First-principles data

compound & symmetry & system & functional & remark & result \\
\hline
CeTh3O8 & Cmmm & species: O2 & r2SCAN & - & decomposition energy per O$_{2}$ released 8.73 eV per molecule; mass loss as O$_{2}$ in the first decomposition step 1.0 % \\
NaBa2CuO4 & P4/mmm & - & r2SCAN & the crystal is unstable & decomposition energy per O$_{2}$ released 3.09 eV per molecule \\
2H-barium nickelate & P6₃/mmc, #194 & - & r2SCAN & - & decomposition energy per O$_{2}$ released 3.08 eV per molecule; mass loss as O$_{2}$ in the first decomposition step 6.6 % \\
Ba$_{2}$LuOsO$_{6}$ & Fm-3m & - & r2SCAN & - & decomposition energy per O$_{2}$ released 5.62 eV per molecule; mass loss as O$_{2}$ in the first decomposition step 5.4 % \\
Cs$_{2}$CrO$_{4}$ & C2/m & - & r2SCAN & the crystal is unstable & decomposition energy per O$_{2}$ released 5.29 eV per molecule \\
LiRa$_{2}$OsO$_{6}$ & Fm-3m & - & r2SCAN & - & decomposition energy per O$_{2}$ released 4.89 eV per molecule; mass loss as O$_{2}$ in the first decomposition step 1.6 % \\
Rb$_{5}$TlO$_{4}$ & P2$_{1}$/m & - & r2SCAN & the crystal is unstable & decomposition energy per O$_{2}$ released 4.33 eV per molecule \\
CuFeO(AsO$_{4}$) & C2/c & species: O2 & r²SCAN+rVV10 & - & decomposition energy per O$_{2}$ released 2.90 eV per molecule; mass loss as O$_{2}$ in the first decomposition step 2.3 % \\
TlSr$_{2}$SbO$_{6}$ & P2$_{1}$/c & - & r2SCAN & - & decomposition energy per O$_{2}$ released 2.87 eV per molecule; mass loss as O$_{2}$ in the first decomposition step 2.7 % \\
Ag$_{7}$O$_{8}$(NO$_{3}$) & Fmm2 & - & r2SCAN & - & decomposition energy per O$_{2}$ released 0.02 eV per molecule; mass loss as O$_{2}$ in the first decomposition step 3.4 % \\
tetragonal SrZrO$_{3}$ & - & - & r2SCAN & the crystal is unstable & decomposition energy per O$_{2}$ released 11.91 eV per molecule \\
Ra$_{3}$CoO$_{5}$ & P6$_{3}$mc & - & r²SCAN+U & the crystal is unstable & decomposition energy per O$_{2}$ released 2.61 eV per molecule \\
orthorhombic SrPbO3 & Pnma & - & r2SCAN & - & decomposition energy per O$_{2}$ released 1.86 eV per molecule; mass loss as O$_{2}$ in the first decomposition step 2.3 % \\
double perovskite Ba2YBiO6 & Fm-3m & - & r2SCAN & the crystal is unstable & decomposition energy per O$_{2}$ released 3.81 eV per molecule \\
K4Pb3O8 & R-3m & - & r2SCAN & the crystal is unstable & decomposition energy per O$_{2}$ released -2.42 eV per molecule \\
chromatite (CaCrO$_{4}$) & - & species: O2, start: crystal & a search for the first decomposition (PBE), in part estimated by learned potentials & - & decomposition energy per O$_{2}$ released 4.52 eV per molecule; mass loss as O$_{2}$ in the first decomposition step 15.4 % \\